Calculated properties

At the PBEsol on HSE06 geometries level, the Ta-vacancy pair (TaSn–VSn) in rutile SnO2 (charge -2, spin 1/2, about C1 symmetry, nucleus: Sn with 6 O at 2.05 to 2.08 Å, 3.98 Å from the atom with the most spin) (remark: the isotropic part lacks core polarization) shows an isotropic ¹¹⁹Sn hyperfine coupling constant A_iso of 34.4 MHz and a ¹¹⁹Sn dipolar hyperfine coupling T (A∥ = a_iso + 2T) of -0.28 MHz.

At the DD-PBE0 on HSE06 geometries level, the Li-Sn pair (LiGa–SnGa) in β-Ga2O3 [C2/m] (charge 0, spin 1/2, on the Ga site with 6 O at a mean 2.00 Å and the Ga site with 6 O at a mean 2.00 Å, about C1 symmetry, nucleus: Sn with 6 O at 1.96 to 2.14 Å, part of the defect, 4.79 Å from the atom with the most spin) (remark: the isotropic part lacks core polarization) shows an isotropic ¹¹⁹Sn hyperfine coupling constant A_iso of 1.77 MHz and a ¹¹⁹Sn dipolar hyperfine coupling T (A∥ = a_iso + 2T) of -0.23 MHz.